First-principles data

1. amorphous Si2N2O with 1.7 NH2, 3.4 OH and 3.4 NH per nm², reaction NH2* + H2O2 → OOH* + NH3 (surface group's replacement), cell cross-section 1.18 nm² parallel to the surface: RPBE//r2SCAN+rVV10 (remark: not checked against measurements; its edge-sharing tetrahedra may be unusually reactive; one patch of a glass that a learned potential made) forward reaction barrier from the adsorbed state 1.22 eV, ΔE‡ measured from the infinitely separated reactants 1.00 eV, reverse barrier from an intermediate 1.26 eV
2. low-cristobalite SiO₂(101) carrying 4.9 Si-H moieties per nm², reaction Si-H* + MoOCl4 → Si-Cl* + MoHOCl3, cell footprint 1.63 nm²: rev-vdW-DF2//r2SCAN+rVV10 (remark: r2SCAN+rVV10 missed its lab check on barriers) transition-state energy relative to the adsorbed state 1.11 eV, transition-state level, with the zero of energy at the separated reactants 0.69 eV
3. amorphous Si₃N₄ surface with 4.3 NH₂ nm⁻² and 4.3 NH nm⁻², reaction N-H* + Mo(NtBu)2(NMe2)2 → N-Mo(NtBu)(NHtBu)(NMe2)2* (Mo(NtBu)2(NMe2)2 = bis(tert-butylimido)bis(dimethylamido)molybdenum), cell footprint 2.33 nm²: optB88-vdW//r2SCAN+rVV10 (remark: r2SCAN+rVV10 missed its lab check on barriers; a lower path may exist; its edge-sharing tetrahedra may be unusually reactive; one patch of a glass that a learned potential made; the slab has a lower form) transition-state energy relative to the adsorbed state 1.45 eV, transition-state level, with the zero of energy at the separated reactants 0.15 eV
4. otherwise hydrogen-terminated 4H-SiC(0001̄) surface with steps one bilayer high, reaction CH3* + H* → CH2* + H2(g) (elimination from an adsorbed fragment; the group's H leaves with the other site's H, and its C atom bonds to that site) at two neighbouring atoms of a step's edge (Si-CH3 and Si-H), cell cross-section 2.62 nm² parallel to the surface: r2SCAN+rVV10 (remark: not checked against measurements) forward reaction barrier, E_a,fwd 3.96 eV, E_b,rev referenced to the adsorbed products 1.25 eV
5. mono-H-terminated Si(100)-(2×1) (one H bonded to each dimer atom), etch step H2O2(g) → H2O (near the surface, with no covalent bond to it) + O (on its neighbour Si and the site's own Si), with the surface's Si-Si (the named bond) parted (the first reaction of H2O2 near the Si-Si back bond of (*Si)2(*SiH)SiF), simulation cell with a 1.18 nm² cross-section parallel to the surface: RPBE//r2SCAN+rVV10 (remark: r2SCAN+rVV10 missed its lab check on barriers; another bond may react more easily) intrinsic barrier from the adsorbed state 0.71 eV, relative energy of the transition state, with the separated reactants as zero 0.81 eV, activation energy of the reverse reaction 5.05 eV, overall activation energy, taken as the largest climb from any state to a later one 0.81 eV
6. Mo(110) with a terrace I density of 3.6 per nm², etch step *MoI3 + *I → MoI4(g) (the Mo is an adatom, and takes I from the terrace), simulation cell with a 1.12 nm² cross-section parallel to the surface: rev-vdW-DF2//r2SCAN+rVV10 (remark: not checked against measurements) ΔE‡ 0.17 eV, reverse barrier height referenced to the adsorbed products 0.21 eV
7. Si₀.₇₅Ge₀.₂₅(001)-2×1 with co-adsorbed H on surrounding sites, reaction Cl* + H* → HCl(g) (recombinative desorption) at the two atoms of one dimer (Si-Cl and Si-H), cell cross-section 2.41 nm² parallel to the surface: HSE06-D3(BJ)//r2SCAN+rVV10 (remark: r2SCAN+rVV10 missed its lab check on barriers; no saddle was found; one random arrangement of the alloy) forward reaction barrier, E_a,fwd 2.98 eV
8. GaN(0001) surface with hydrogen adatoms, reaction NH2(g) + H* → NH3(g) (abstraction by a radical) at a surface Ga atom, 3/4 ML H, 1.05 nm² supercell: RPBE//r2SCAN+rVV10 (remark: r2SCAN+rVV10 missed its lab check on barriers) forward reaction barrier from the adsorbed state 0.01 eV, ΔE‡ measured from the infinitely separated reactants -1.16 eV, E_b,rev referenced to the adsorbed products 1.47 eV, energetic span of the reaction path, desorption included (largest rise from any state to a later one) 1.19 eV
9. W(110), with half a layer of O in threefold hollows (2×1), etch step HF(g) → F (on 1 W) + H (on 1 O) (HF splitting its H-F bond, starting over W and O), 1.13 nm² cell: rev-vdW-DF2//r2SCAN+rVV10 (remark: not checked against measurements) intrinsic barrier from the adsorbed state 0.05 eV, relative energy of the transition state, with the separated reactants as zero -0.26 eV, activation energy of the reverse reaction 0.37 eV, overall activation energy, taken as the largest climb from any state to a later one 0.05 eV
10. otherwise H-covered Si/Ge(001)-(2×1) with 1 ML Si, reaction Cl* + H* → HCl(g) (recombinative desorption) with one atom from each of two neighbouring top atoms that aren't dimerised (SiH-Cl and SiH-H), cell cross-section 2.56 nm² parallel to the surface: ωB97M-V//r2SCAN+rVV10 (remark: r2SCAN+rVV10 missed its lab check on barriers; a lower path may exist) forward reaction barrier, E_a,fwd 2.42 eV, E_b,rev referenced to the adsorbed products 1.45 eV
11. amorphous phase of HfO₂, reaction Hf-O + NH3 → Hf-NH2 + H-O of one molecule with one Hf-O bond, site: one bond selected for low TS energy, length: 3.55 Å, attacked Hf neighbours: 6 O, leaving O neighbours: 3 Hf, angles to the bond at O: 85°, 95°, 126°: rev-vdW-DF2 on r2SCAN+rVV10 geometries (remark: barely checked against measurements; a learned potential made the glass; other bonds change too; probably about 0.2 eV too low, to judge by coupled cluster on molecules; the search is unsure in glasses with a metal; the attacked bond doesn't fully break) E_TS − E(lowest state of the molecule beside the bond) 0.30 eV
12. amorphous Al₂O₃ surface with an OH density of 7.2 nm⁻², reaction O-H* + HfI4 → O-HfI3* + HI, cell footprint 1.11 nm²: rev-vdW-DF2//r2SCAN+rVV10 (remark: r2SCAN+rVV10 missed its lab check on barriers; a higher saddle may lie on the way; a lower path may exist; includes a surface proton's move; one patch of a glass that a learned potential made; other bonds change too; the slab has a lower form) transition-state energy relative to the adsorbed state 0.78 eV
13. otherwise H-covered GaN(0001), with one Si atom in the nearest like top site that isn't bonded to the site, reaction NH2* + H* → NH3(g) (recombinative desorption) at two neighbouring top atoms (Ga-NH2 and Ga-H), H on three top atoms in four, 1.05 nm² cell: rev-vdW-DF2//r2SCAN+rVV10 (remark: r2SCAN+rVV10 missed its lab check on barriers; a higher saddle may lie on the way; the surface rearranged as it relaxed) forward reaction barrier, E_a,fwd 1.62 eV, E_b,rev referenced to the adsorbed products 0.49 eV, energetic span of the reaction path, desorption included (largest rise from any state to a later one) 2.55 eV
14. bare TiN(100) surface, reaction C6H6N* + H2O → aniline + OH* at a full inhibitor layer of aniline (bound by aniline → C6H6N* + ½ H2; 4.5 per nm²), cell footprint 1.78 nm²: RPBE//r2SCAN+rVV10 (remark: r2SCAN+rVV10 missed its lab check on layers' densities and losses) transition-state energy relative to the adsorbed state 0.14 eV, transition-state level, with the zero of energy at the separated reactants -0.15 eV, ΔE, separated reactants → adsorbed products -0.46 eV, reaction energy between isolated reactants and isolated products -0.41 eV, annealed-surface reaction energy, separated reactants to separated products -0.32 eV, ΔE_des (gaseous product) 0.05 eV
15. bare Cu(111), reaction MoOF4 → MoOF3* + F*, 0.88 nm² cell: rev-vdW-DF2//r2SCAN+rVV10 (remark: r2SCAN+rVV10 missed its lab check on barriers; the saddle may be that of another motion) transition-state energy relative to the adsorbed state 0.74 eV, transition-state level, with the zero of energy at the separated reactants 0.22 eV
16. otherwise H-covered Si(001)-2×1, with one Ga atom just under the site, reaction SiH2Cl2(g) → SiH2Cl* + Cl* (dissociative adsorption) at the two atoms of one dimer (bare Si and bare Si), 2.36 nm² cell: rev-vdW-DF2//r2SCAN+rVV10 (remark: r2SCAN+rVV10 missed its lab check on barriers) forward reaction barrier from the adsorbed state 0.38 eV, ΔE‡ measured from the infinitely separated reactants -0.01 eV, activation energy of the reverse reaction 1.66 eV, overall reaction barrier, maximum energy rise from any state to a subsequent state 0.38 eV